YBeBO4 (I-4) / r2SCAN / net moment: 0.00 μB/atom